DFT results

m-hafnium oxide, complex formed by a magnesium substitutional on hafnium and a titanium substitutional on hafnium, spin-1/2 center with charge -1 and roughly C1 symmetry | DD-PBE0 on HSE06 geometries (remark: this charge is never the stable one) | net spin magnetization summed over all Hf sites -0.03 electrons | net spin magnetization summed over all Mg sites 0.00 electrons | net spin magnetization summed over all O sites 1.03 electrons | net spin magnetization summed over all Ti sites 0.00 electrons
an O vacancy with added F near the interface of SiO2 on relaxed Si0.5Ge0.5(001), 0.0 Å into the amorphous SiO2 from interface 1 | HISS (remark: one site in one model; not checked against measurements) | F binding energy E_b (free-atom reference, E_F at the Si0.5Ge0.5 VBM, positive = bound) 4.47 eV | BE w.r.t. free F atom (positive = bound, midgap E_F in Si0.5Ge0.5) 3.88 eV